First-principles data

[HSE06 ΔSCF on r2SCAN+rVV10 geometries] (101)-oriented α-cristobalite SiO2 with a single-silanol surface concentration of 4.9 × 10¹⁴ cm⁻², N atom (in C11H24N3Zr; bonded to H, 2 C and Zr; donating an H bond to O) of reacted ZrCp(NMe2)3 (turned into C11H24N3Zr (with H from the slab, on O)), areal coverage of 0.61 per square nanometer (remark: not checked against measurements; other products may be lower): N 1s core-level shift (CLS) vs. gas-phase CpZr(NMe2)3 N bonded to 2 C and Zr, mean of 3 alike atoms = 2.62 eV
[r2SCAN ΔSCF on r2SCAN+rVV10 geometries] monoclinic HfO2(-111) hydroxylated to 2.3 bridged and 2.3 terminal OH groups/nm², N atom (in C6H19N3OTa; bonded to 2 C and Ta, and to Hf of the surface) of the adsorbed product of the step O-Ta(NMe2)4* + H2O → O-Ta(NMe2)3(OH)* + HNMe2 (earlier: Ta(NMe2)5 binds at O-H and loses NMe2 as HNMe2), areal coverage of 0.76 per square nanometer (remark: not checked against measurements; the product may have lower forms): core-level N 1s binding-energy shift relative to N bonded to 2 C and Ta in gaseous Ta(NMe2)5, a mean over 5 such atoms = 0.35 eV, initial-state N 1s binding energy shift vs. N bonded to 2 C and Ta in gas-phase Ta(NMe2)5, mean of 5 such atoms = 1.27 eV, final-state contribution to the N 1s core-level shift vs. N bonded to 2 C and Ta in gas-phase Ta(NMe2)5, averaged over 5 such atoms = -0.92 eV
[HSE06 ΔSCF on r2SCAN+rVV10 geometries] clean (100) surface of silicon with p(2×2) ordering of buckled dimers, N atom (bonded to 2 C and Hf, and to Si of the surface; one of 2 alike) of intact adsorbed Hf(NEtMe)4, areal coverage of 0.42 per square nanometer (remark: not checked against measurements): nitrogen 1s core-level shift (CLS) from the N site with 2 C and one Hf as nearest neighbours in an isolated Hf(NEtMe)4 molecule = 1.44 eV
[HSE06 ΔSCF on r2SCAN geometries] wurtzite AlN [P63mc], Ti on Al's site next to Zn on Al's site, charge 0, atom: N with 1 Ti at 1.87 Å, 2 Al at 1.88 Å and 1 Zn at 2.07 Å, 1.9 Å from the defect (remark: such values missed their lab check): ΔEB(N 1s) relative to the perfect crystal = -0.01 eV
[r2SCAN ΔSCF on r2SCAN+rVV10 geometries] clean GaN(10-10) slab, N atom (bonded to 2 C and Sn; one of 2 alike) of intact adsorbed Sn(NMe2)4, areal coverage of 1.01 per square nanometer (remark: not checked against measurements): N 1s binding energy shift with respect to N bound to 2 C and one Sn in gas-phase TDMASn = -0.36 eV, initial-state shift ΔE_init(N 1s) relative to N bonded to 2 C and Sn in a free Sn(NMe2)4 molecule = 0.73 eV, ΔEFS(N 1s) relative to N bonded to 2 C and Sn in gaseous Sn(NMe2)4 = -1.09 eV
[HSE06 ΔSCF on r2SCAN+rVV10 geometries] hydroxyl-covered monoclinic ZrO2(-111) with a bridging OH density of 4.5 × 10¹⁴ cm⁻², N atom (bonded to H, C and N; donating an H bond to O) of intact adsorbed 1,2,4-triazole, areal coverage of 0.75 per square nanometer (remark: not checked against measurements): core-level N 1s binding-energy shift (relative to N bonded to H, C and N in gaseous triazole) = -1.39 eV
[r2SCAN ΔSCF on r2SCAN+rVV10 geometries] bare α-Al2O3(0001), N atom (in C8H24N4Ta; bonded to 2 C and Ta, and to Al of the surface; one of 2 alike) of reacted Ta(NMe2)5 (split into C8H24N4Ta (on Al and O) and C2H6N (on Al)), coverage 0.73 per nm² (remark: not checked against measurements; other products may be lower): core-level N 1s binding-energy shift relative to N bonded to 2 C and Ta in gaseous Ta(NMe2)5, a mean over 5 such atoms = 1.42 eV, initial-state N 1s binding energy shift vs. N bonded to 2 C and Ta in gas-phase Ta(NMe2)5, mean of 5 such atoms = 2.03 eV, final-state contribution to the N 1s core-level shift vs. N bonded to 2 C and Ta in gas-phase Ta(NMe2)5, averaged over 5 such atoms = -0.61 eV
[r2SCAN ΔSCF] A-La2O3, N_O–Hf_La, charge -2, on the O site with 4 La at 2.37 to 2.45 Å, atom: N with 1 Hf at 2.02 Å and 4 La at 2.44 to 3.28 Å, part of the defect (remark: such values missed their lab check): N 1s core-level binding energy shift relative to substitutional N on the O site in charge state -1 = 0.14 eV, initial-state contribution to the N 1s core-level shift relative to substitutional N on the O site in charge state -1 = 0.16 eV, final-state component of the N 1s CLS (vs. N_O with q = -1) = -0.02 eV